At the SevenNet-0 (machine-learned potential) level, a neutral Ag-on-Ni antisite (site 3 of 3) in La2Ni4AgP3 (P-4m2) (30-atom cell, from the pure elements) shows a defect formation energy of 1.21 eV. According to LDA, a neutral Fe vacancy in Sc4FeRh3 (I4/mmm) (32-atom cell, from the pure elements) (remark: doubtful: it includes the strain energy of another functional's geometry) has a defect formation energy of 0.58 eV.